First-principles data

MnFeCo2Ni6 (#6) by r2SCAN+rVV10 => density of states within about 0.4 eV of the Fermi energy 0.960 states/eV per atom, spin polarisation near the Fermi level -65.97 %, largest on-site spin moment 3.366 Bohr magnetons, E_mix (ref. FeCoNi3 and MnCoNi3, both R3m) 2.292 meV per atom
Sc4Fe3Ru (#229) by r²SCAN => density of states within about 0.4 eV of the Fermi energy 1.167 states/eV per atom, spin polarisation near the Fermi level -55.13 %, largest on-site spin moment 2.710 Bohr magnetons
Ti2TaMoNb2C6 (C2) by LDA => density of states within about 0.4 eV of the Fermi energy 0.351 states/eV per atom
In6P3SbAs2 (#12) by HSE06 => density of states within about 0.4 eV of the Fermi energy 0.378 states/eV per atom
VTa3Nb2C6 (#156) by r²SCAN => density of states within about 0.4 eV of the Fermi energy 0.359 states/eV per atom
gallium (#166), at 3 GPa by PBEsol => density of states within about 0.4 eV of the Fermi energy 0.250 states/eV per atom
Ba2La2InGa3Al4 (I4mm) by PBEsol => density of states within about 0.4 eV of the Fermi energy 0.728 states/eV per atom, polycrystalline shear modulus in the Voigt-Reuss-Hill approximation 21.57 GPa, VRH Young's modulus 53.42 GPa, elastic modulus C11 86.15 GPa, elastic modulus C12 5.25 GPa, elastic modulus C13 23.44 GPa
AlB2-type tungsten diboride (#191) by r2SCAN+rVV10 => density of states within about 0.4 eV of the Fermi energy 0.414 states/eV per atom
NbVAl (#74) by r2SCAN+SOC => density of states within about 0.4 eV of the Fermi energy 0.828 states/eV per atom
Hf5S3Se5Te2 (#156), +3% (0001) biaxial strain by SOGGA => density of states within about 0.4 eV of the Fermi energy 0.230 states/eV per atom
AuAgIn3Sn (#25) by HSE06 => density of states within about 0.4 eV of the Fermi energy 0.331 states/eV per atom
zincblende indium bismuthide by r²SCAN => density of states within about 0.4 eV of the Fermi energy 0.087 states/eV per atom, polycrystalline shear modulus in the Voigt-Reuss-Hill approximation 16.58 GPa, VRH Young's modulus 43.17 GPa, elastic modulus C11 50.76 GPa, elastic modulus C12 28.99 GPa, elastic modulus C44 22.00 GPa
Sr2Ca2Ru4SiGe3 (I4mm) by r²SCAN => density of states within about 0.4 eV of the Fermi energy 0.389 states/eV per atom
GdCo2IrPt2 (#74) by PBEsol+U => density of states within about 0.4 eV of the Fermi energy 1.268 states/eV per atom, spin polarisation near the Fermi level -34.66 %, largest on-site spin moment 6.852 Bohr magnetons
AlIn3PAs3 (#8) by HSE06 => density of states within about 0.4 eV of the Fermi energy 0.382 states/eV per atom, E_mix (ref. In4PAs3 and Al4PAs3, both C2/m) 16.78 meV per atom
LaCuGa (#44) by r²SCAN => density of states within about 0.4 eV of the Fermi energy 0.532 states/eV per atom, unscreened plasma energy averaged over polarisation directions 2.575 eV, ρ0λ averaged over transport directions 29.22 10⁻¹⁶ Ω m²